Calculated properties

Formula	Theory	Result
Ca on 3-plane MgS on GaP(110)	GGA-PBEsol	log10 of the density of states at midgap 12.38 per eV and cm²; W_sep 1.46 J/m^2
Ag on H on Si(110)	GGA-PBEsol	log10 of the density of states at midgap 14.01 per eV and cm²; W_sep 0.335 J/m^2
Ca on 2-plane Si on GaP(110)	GGA-PBEsol	log10 of the density of states at midgap 13.57 per eV and cm²; W_sep 2.95 J/m^2
Ti/GaP(110) interface with an interlayer of 2 atomic layers of AlP	PBE	log10 of the density of states at midgap 13.48 per eV and cm²; W_sep 2.15 J/m^2; pinning factor S 0.11
zinc on the phosphorus-terminated, 2-atomic-plane-thick ZnS film on (110)-oriented GaP	GGA-PBEsol	log10 of the density of states at midgap 13.08 per eV and cm²
Al on 3-plane ZnSe on Ge(110)	GGA-PBEsol	log10 of the density of states at midgap 13.25 per eV and cm²; W_sep 1.06 J/m^2